First-principles data

According to DFT (r2SCAN), a (116)-oriented surface of Ta-Pd-Pt compound TaPd2Pt (space group I4/mmm) has a surface energy γ of 2.22 J/m2.